At the optB88-vdW//rev-vdW-DF2 level, the reaction RhCp(CO)2* + O* → Rh(CO)2* + cyclo[CH(O)CHCHCHCH]* on Rh(211) precovered with 7.9 O per nm² (cell cross-section 1.78 nm^2) (remark: the same calculation in rev-vdW-DF2 missed its lab check on clean surfaces' barriers; the layer rearranges into a higher form than its reference, and a lower one may exist; the clean surface's cell may differ in width) shows a transition-state energy relative to that on the clean surface, both referenced to the gas phase of 3.00 eV.
According to r²SCAN with semicore states, an In atom (bonded to 5 O at 2.08 to 2.28 Å) in amorphous In-Ga-Zn oxide (In:Ga:Zn = 5:1:3) (defect-free, quenched sample 5) (remark: such values missed their lab check, which had only other elements; a learned potential made the glass; the sign means little, as η is near 1) has a quadrupole coupling constant C_Q of ¹¹⁵In of 144 MHz.
At the r²SCAN+rVV10 level, the band of the umbrella of CH3 bonded to C (6 modes per cell) at the reacting site after the step O-H* + Hf(OiPr)4 → O-Hf(OiPr)3* + iPrOH on low-cristobalite SiO2(101) (single-silanol coverage: 4.9 nm⁻²) (supercell cross-section 1.6 nm²) (remark: not checked against measurements; the product may have lower forms) shows an IR intensity per cell from the dynamic dipole normal to the surface of 22 km/mol.
According to PBEsol (partly with r²SCAN force constants) + T-matrix and Boltzmann transport, interstitial Zn (Zn_i) in 4H-SiC in P6_3mc (polytype 4H, charge state 0, defect conc. 1E20/cm³) (remark: the same calculation in r2SCAN missed its lab check; from a small supercell, whose images affect the defect strongly) has a lattice thermal conductivity perpendicular to the c axis at 300 K of 152 W m-1 K-1 and a lattice contribution to the thermal conductivity in the c direction at 300 K of 134 W m-1 K-1.
At the PBE0-D3(BJ)/SMD//B3LYP-D4 level, the aqueous-phase reaction between H3PO4 and SiF2(OH)(CH2SiH3) giving SiF2(OH)(OP(O)(OH)2) and SiH3(CH3) (in pure water, 1 M undissociated molecules, continuum solvation only) (remark: checked against only a few measurements) shows a free-energy change ΔG from reactants to products at 25 °C of -62.4 kJ mol⁻¹.
At the HSE level, a defect pair of a S atom occupying an O lattice site and a Sn atom occupying a Hf lattice site (S_O–Sn_Hf) in monoclinic HfO2 (charge -1, spin 1/2, on the O site with 3 Hf at a mean 2.08 Å, about C1 symmetry, nucleus: O with 2 Hf at 2.01 to 2.09 Å and 1 Sn at 2.04 Å, 2.04 Å from the atom with the most spin) (remark: this charge is never the stable one) shows a ¹⁷O Fermi contact term of -42.3 MHz, a ¹⁷O dipolar hyperfine coupling T (A∥ = a_iso + 2T) of -6.31 MHz, a ¹⁷O NQCC of -2.05 MHz, an EFG asymmetry parameter η of 0.63, a Voronoi atomic spin population ρ of 0.041 electrons and an integrated s spin density inside the atomic PAW sphere of 0.005 electrons.
At the r²SCAN level, layered hexagonal (held flat) AlN with Ca on 8.33% of the cation sites and Hf on 8.33% of the cation sites (clamped to the wurtzite phase's (0001) plane at -2% biaxial strain, one quasi-random Al40Ca4Hf4N48 cell) (remark: not checked against measurements) shows a unit-cell dimension a of 3.143 Å and a lattice constant c of 4.743 Å.
At the LAK on r²SCAN geometries level, an O atom (bonded to 3 Zn at 1.84 to 1.92 Å) in amorphous ternary oxide containing gallium and zinc in a mole ratio of 1 to 5 (quenched, defect-free, sample ID 4) (remark: such values missed their lab check; a learned potential made the glass) shows an electric quadrupole coupling constant C_Q of the O-17 nucleus of 3.02 MHz.
At the r²SCAN on HSE06 geometries level, Mo at a substitutional site (Mo_C) in cubic diamond (C) (charge 0, spin 1, about Td symmetry, nucleus: C with 3 C at 1.50 Å and 1 Mo at 1.86 Å, 1.86 Å from the atom with the most spin, mean of 4 alike) shows a Voronoi atomic spin population ρ of 0.034 electrons.
At the rev-vdW-DF2 on r²SCAN+rVV10 geometries level, the reaction Na-O + NH3 → Na-NH2 + H-O of one molecule with one Na-O bond in amorphous Na2Si2O5 (at one 2.28 Å bond picked as typical, with the attacked Na bonded to 5 O, and the leaving O to 1 Si and 3 Na at angles of 86°, 99° and 134° to the bond) (remark: not checked against measurements; a learned potential made the glass; other bonds change too; the search is unsure in glasses with a metal; includes a lasting rearrangement of the glass) shows an insertion energy of the intact molecule from the gas phase to a site beside the bond in the empty glass of 0.34 eV.
At the r²SCAN level, an O atom (bonded to 3 Ga; 3.24 Å from the defect) at an O vacancy holding one H (charge +1; as H on metal; the missing O was bonded to 3 Ga; nearest metals Ga at 1.6 Å, Ga at 2.8 Å, Ga at 3.0 Å, Ga at 3.1 Å and Ga at 3.3 Å) in Ga2O3 in the amorphous state (remark: such values missed their lab check; a learned potential made the glass) shows an electric quadrupole coupling constant C_Q of the O-17 nucleus of 7.02 MHz and an EFG asymmetry parameter η of 0.14.
According to HSE, a technetium-on-gallium substitution in GaN (charge +1, spin 1/2, about Cs symmetry, nucleus: N with 1 Tc at 1.92 Å and 3 Ga at 1.98 to 2.01 Å, 1.92 Å from the atom with the most spin) has a smallest-magnitude principal value of the ¹⁴N hyperfine tensor of 3.17 MHz, a ¹⁴N principal hyperfine coupling constant (middle by magnitude) of -3.93 MHz, an A(¹⁴N) principal value (largest in magnitude) of -4.96 MHz and a core-polarization contribution to the ¹⁴N isotropic hyperfine coupling constant of -1.38 MHz.
At the harmonic transition-state theory on r²SCAN+rVV10//rev-vdW-DF2 level, the reaction AlCpCl* → AlCl* + (Cp)* on Al/Ir-terminated IrAl(110) (remark: the same calculation in rev-vdW-DF2 missed its lab check on barriers; an adsorbate's ring lies on the surface, and has nearly left its metal) shows a base-10 logarithm of the forward reaction rate constant in s⁻¹ at 200 °C of 7.5, a base-10 logarithm of the forward reaction rate constant in s⁻¹ at 300 °C of 8.6 and a base-10 logarithm of the forward reaction rate constant in s⁻¹ at 400 °C of 9.3.
According to PBEsol ΔSCF on r²SCAN+rVV10 geometries, a surface Zn atom (bonded to 2 F and 2 O, and to Cl of the adsorbate; 1.3 Å below the adsorbate-free surface's top heavy atom) beside reacted TiCl4 (split into Cl3Ti (on F, O and Zn) and Cl (on Zn)) on ZnO(10-10) (wurtzite), fluorinated, 11.9 F per square nanometre (adsorbed at a surface density of 0.75 × 10¹⁴ per cm²) (remark: its lab check passed, but had no case like this; the surface is metastable, as it has a lower form; its calibration, in a metal, may not carry over; other products may be lower) has an E_B(Zn 2p3/2) (adsorbate-free surface E_vac = 0, calibrated to one experimental line) of 1028.28 eV.
At the HISS level, a defect pair of interstitial F and interstitial O (F_i–O_i) in diamond cubic Si in Fd-3m (total magnetic moment 1 μB for q = 0 and 0 μB for q = -1, metastable configuration at q = 0) (remark: one charge is never the lowest (negative U); from an extrapolated curve; such values missed their lab check) shows a Franck–Condon relaxation energy in charge state 0 after a vertical transition from charge state -1 of 0.46 eV and a Huang-Rhys parameter for charge state 0, from the relaxed geometry of charge state -1 of 17.
At the HSE06 on r²SCAN geometries level, a Zn atom (bonded to 4 O; 3.63 Å from the defect) at interstitial H (charge -1; as H on metal; nearest metals In at 1.8 Å, In at 1.9 Å, Zn at 2.9 Å, In at 3.0 Å and In at 3.2 Å) in amorphous ternary oxide containing indium and zinc in a mole ratio of 2 to 1 (remark: such values missed their lab check; a learned potential made the glass; usually not the lowest form at this charge) shows a ⁶⁷Zn quadrupole coupling constant (C_Q) of 19.8 MHz.
According to ωB97M-V/SMD//B3LYP-D4, the aqueous cleavage of the Si-B bond of SiH2(OH)-BH3⁻ (a cluster model of boron-doped silicon) by NH2O⁻ (3 further explicit waters, etchant at 1 mol/L, direct path with no adduct) (remark: this method missed its lab check; the change with temperature is unreliable; continuum solvation is poor at so high a charge) has a Gibbs energy of activation at 80 °C taken as the largest increase from the reactants or any preceding minimum of 138.2 kJ mol⁻¹ and a log₁₀(k_TST/s⁻¹) per bond (80 °C, [etchant] = 1 M) of -7.6.
At the harmonic transition-state theory on optB88-vdW//rev-vdW-DF2 level, RuCl4* dissociation to RuCl3* + Cl* on O/Ru(0001) with 9.8 O atoms/nm² (cell cross-section 1.02 nm^2) (remark: the same calculation in rev-vdW-DF2 missed its lab check on clean surfaces' barriers; may be too fast, as any rise to the separated fragments isn't counted) shows a base-10 logarithm of the forward reaction rate constant in s⁻¹ at 200 °C of 8.8, a base-10 logarithm of the forward reaction rate constant in s⁻¹ at 300 °C of 9.6, a base-10 logarithm of the forward reaction rate constant in s⁻¹ at 400 °C of 10.2 and a base-10 logarithm of the reaction probability per incident gas molecule at 300 °C, if not blocked by the layer of 0.0.
At the LC-ωPBE-D3(BJ)/SMD//B3LYP-D4 level, the aqueous cleavage of the Si-P bond of SiH2(OH)-PH2 (a cluster model of phosphorus-doped silicon) by HF with H3O⁺ (extra explicit H2O: 3, etchant: 1 mol/L, preassociated, mechanism: associative) (remark: this method missed its lab check) shows a Gibbs free energy of the reactant complex relative to the separated reactants at 25 °C of 24.8 kJ mol⁻¹, a Gibbs free energy of the first transition state (Si-F bond formation and 2 H transfers) relative to the separated reactants at 25 °C of 50.8 kJ mol⁻¹, a relative Gibbs energy of intermediate 1 (adduct, 25 °C, separated reactants = 0) of 16.4 kJ mol⁻¹, a Gibbs free energy of the second transition state (H transfer) relative to the separated reactants at 25 °C of 40.4 kJ mol⁻¹, a Gibbs free energy change from the separated reactants to the second intermediate, an adduct, at 25 °C of 2.8 kJ mol⁻¹ and a Gibbs energy of the third reaction intermediate (adduct) minus the summed Gibbs energies of the individual reactants at 25 °C of -7.7 kJ mol⁻¹.
At the PBEsol ΔSCF on r²SCAN+rVV10 geometries level, a surface Mo atom (bonded to 10 Mo, and to N and C of the adsorbate; 0.1 Å above the adsorbate-free surface's top heavy atom) beside reacted SiH2(NEt2)2 (split into C8H21N2Si (on Mo) and H (on Mo)) on pristine molybdenum (110) substrate (adsorbed at a surface density of 0.65 × 10¹⁴ per cm²) (remark: its lab check passed, but had no case like this; other products may be lower) shows a Mo 3d5/2 core-level binding energy (CLBE, Fermi-level reference, aligned to one measured peak) of 227.88 eV and a Mo 3d5/2 core-level shift with respect to the substrate line of -0.01 eV.
At the HSE level, a Cr atom occupying a Mg lattice site (Cr_Mg) in Zn7MgSe8 in F-43m (alloy with ordered site occupancies) (remark: this method missed its lab check on levels) shows an emission FWHM at 300 K for electron capture in charge state +1 of 0.32 eV.
According to r²SCAN+rVV10, MoO2Cl2/Ge(111):H, with each top-layer Ge bonded to a single H (0.80 intact molecules per nm²) has a shortest nonbonded distance from Mo of the adsorbed species to H of the substrate surface of 2.59 Å, a largest Mo-Cl bond length change, adsorbed minus free molecule of 0.008 Å and a largest Mo-O bond length change, adsorbed minus free molecule of 0.006 Å.
At the r²SCAN level, cadmium-doped wurtzite ZnO (25% of cation sites) (film orientation (0001), -3% biaxial strain, single quasi-random Zn36Cd12O48 supercell, mono-domain) (remark: not checked against measurements) shows a second-order elastic constant C11 of 185 GPa, a second-order elastic constant C12 of 126 GPa, a second-order elastic constant C13 of 120 GPa, a second-order elastic constant C33 of 243 GPa and a second-order elastic constant C44 of 25 GPa.
At the r²SCAN level, interstitial Fe (Fe_i) in α-Al2O3 in R-3c (spin magnetic moments of 1 and 2 μB in charge states -1 and -2, respectively) (remark: one charge is never the lowest (negative U); the spin is unsure; a lower electronic state was found; from an extrapolated curve; such values missed their lab check) shows a Franck–Condon relaxation energy in charge state -2 after a vertical transition from charge state -1 of 2.29 eV.